Calculated properties

formula & case & functional & remark & result \\
\hline
acid dissociation equilibrium [Au(C$_2$H$_3$N$_3$)(H$_2$O)$_3$]³⁺ ⇌ [Au(C$_2$H$_3$N$_3$)(OH)(H$_2$O)$_2$]²⁺ + H⁺ in water & ligand, in any protonation state: 1,2,4-triazole & DLPNO-CCSD(T)/CBS//B3LYP-D4 plus ωB97M-V/SMD solvation with no outer waters and a literature proton hydration energy & the same calculation in ωB97M-V/SMD missed its lab check; the method's mean absolute error on like measurements is 4.4 log units & pKa (25 °C) -17.5 \\
orthorhombic (Pca2_1) ZrO$_2$(001) ferroelectric capacitor with W(110) electrodes at zero bias & 8 cation planes thick, bcc W strained to fit the film, abrupt single-domain model, polarization counted from cubic fluorite, with 1/2 O added for each outermost cation at its top interface, polarized toward the top interface, at the interface that the polarization points toward & r2SCAN+rVV10 & not checked against measurements; the film reconstructed here & areal number density of film O to electrode W contacts 20.0 per nm²; shortest O(film)–W(electrode) distance 2.04 Å; interatomic distance averaged over O(film)···W(electrode) contacts 2.17 Å; areal number density of film Zr to electrode W contacts 26.3 per nm²; shortest Zr(film)–W(electrode) distance 2.90 Å; interatomic distance averaged over Zr(film)···W(electrode) contacts 3.31 Å \\
hydroxylated α-cristobalite SiO$_2$(101) with 4.9 single silanols per nm² & reaction O-Si(OEt)3* → O-SiH(OEt)2* + MeCH=O (β-hydride elimination; following O-H* + Si(OEt)4 → O-Si(OEt)3* + EtOH; the grafted Si is bonded to one O of the surface), in-plane supercell area 1.63 nm² & r2SCAN+rVV10 & - & Bader charge of the reacting Si atom at the transition state 3.26 e; Bader charge of the reacting C atom at the transition state 0.90 e; Bader charge of the reacting O atom at the transition state -1.33 e; Bader charge of the reacting H atom at the transition state -0.56 e \\
Hf$_{0.5}$Zr$_{0.5}$O$_2$:(La,F) in the polar Pca2₁ phase, 3.12% cation-site La and 1.56% anion-site F & zero stress, single Zr$_{16}$Hf$_{15}$LaO$_{63}$F SQS, homogeneous polarization switching via Pbcm, O ions crossing the cation planes & DFT-r2SCAN & the same calculation in r2SCAN+rVV10 missed its lab check; real films switch at far lower fields & ideal coercive field from the steepest point of the switching energy profile, forward 16.0 MV/cm; homogeneous-switching coercive field from the path's steepest slope, backward 16.0 MV/cm \\
single Sb adatom at a close-packed step on the W(110) surface & - & RPBE & not checked against measurements & adsorption energy at the base of the step, with respect to an isolated atom (negative means binding) -4.476 eV \\
periclase (magnesia) & complex of a N substitutional on O and a N substitutional on O, q = +2, 2/m 2/m 2/m (D2h) symmetry & HSE06 at r2SCAN's lattice & - & N–N bond length at the defect 1.293 Å \\
clean r-TiO$_2$(110) & reaction MeOH → OMe* + H* (dissociative adsorption), in-plane supercell area 1.15 nm² & RPBE//r2SCAN+rVV10 & r2SCAN+rVV10 missed its lab check on barriers; sensitive to the slab's thickness & activation energy from the adsorbed state 0.27 eV; E$_{TS}$ relative to separated reactants -0.14 eV; reverse activation energy 0.44 eV \\
a-In-Zn-O (cation ratio In:Zn = 1:5) & Zn atom (bonded to 4 O; 3.12 Å from the defect) at interstitial H (charge -1; as a hydroxyl; nearest metals Zn at 2.3 Å, Zn at 2.3 Å, Zn at 2.5 Å, Zn at 2.5 Å and In at 2.6 Å) & DFT-r2SCAN & such values missed their lab check; a learned potential made the glass; it may ionize in a larger cell; metals trap two of the electrons, and in HSE06 such forms are almost never as stable as charge +1 & ⁶⁷Zn NMR quadrupolar coupling parameter C_Q 36.2 MHz; electric field gradient asymmetry parameter 0.13 \\
Al(CH3CH(CH2)CH3)2Cl adsorbed on Al/Ru-terminated RuAl(110) & - & RPBE//rev-vdW-DF2 & the same calculation in rev-vdW-DF2 missed its lab check & adsorption energy E$_{ads}$ (negative = bound) -0.54 eV; E$_f$ (vs. Al(s), CH$_4$(g), HCl(g), H$_2$(g)) 4.71 eV \\
O vacancy near the interface of orthorhombic HfO$_2$(100) on amorphous SiO$_2$ & 0.3 Å from interface 2 on the o-HfO$_2$ side, site with 2 Hf and 1 Si neighbours & HISS & one site in one model; a metastable level in HSE06; a nearby site is lower; a lower state of another sort isn't counted; the same calculation in HSE06 missed its lab check & CTL (+1/0) relative to the o-HfO$_2$ VBM 3.19 eV \\
gas-phase reaction SiH(CH$_3$)$_3$ + CH$_3$SH → Si(CH$_3$)$_3$(SCH$_3$) + H$_2$ & - & r2SCAN-D4//ωB97X-D3(BJ) & the same calculation in ωB97M-V missed its lab check on activation energies & enthalpy of the singlet transition state relative to the separated reactants at 298 K 159.2 kJ/mol \\
β-Ga$_2$O$_3$($\bar{2}$01) capped with amorphous Al$_2$O$_3$ & O atom (bonded to 1 H at 0.97 Å and 3 Ga at 2.04 to 2.17 Å; bonded to the added H; 0.7 Å into the β-Ga2O3 from the interface) at interstitial H (charge +1; 0.1 Å into the amorphous Al2O3 from the interface) in a stack & HSE06 ΔSCF & atoms' shifts narrowly missed their lab check; one small model of the interface; the glass has partly ordered & ΔBE (O 1s, same atom, with defect minus without) 2.65 eV \\